Simulation summary

We ran DFT-PBE on the TiAu$_4$(001) surface (I4/m, No. 87) (7.9-Å-thick slab) and found that its work function Φ is 4.5 eV.
We ran DFT-PBEsol on the InGa$_2$As$_3$(100) surface (Imm2, No. 44) (4.1-Å-thick slab) and found that its ionization potential (IP) is 5.2 eV.
When KLaTi$_2$O$_6$ (P4/mmm, No. 123) is calculated with DFT (LDA), the theoretical widest gap in the density of states around E$_F$ is 1.823 eV and the theoretical gap between the highest occupied and lowest unoccupied levels is 1.823 eV.
When a neutral In-on-Ga antisite in InGaAs2 (P3m1) (36-atom cell) is calculated with DFT-HSE06, the theoretical widest gap in the density of states around E$_F$ is 0.632 eV and the theoretical gap between the highest occupied and lowest unoccupied levels is 0.632 eV. When Ga0.5In0.5As (alloy, F-43m) is measured, the band gap is 0.72 eV (polycrystal, 300 K, direct, n = 5e16 to 2.5e18 cm-3, photoconductivity).
When Nb3C2I (P-3m1) is calculated with PET-OMAD-S (machine-learned potential), the compression modulus is 176 GPa.
When Ba$_2$BiNbO$_6$ (I4/m, No. 87) is calculated with DFT-PBEsol, the average volume per atom is 15 Å³ per atom.
When NbW$_3$SeS$_3$Te$_4$ (Pm, No. 6) is calculated with optB88-vdW (remark: doubtful), the density of states within about 0.4 eV of the Fermi energy is 0.297 states/eV per atom.
When Hg$_4$ZnSeTe$_4$ (R3m, No. 160) is calculated with Stillinger-Weber (force field), the elastic stiffness constant C$_{44}$ is 13.76 GPa.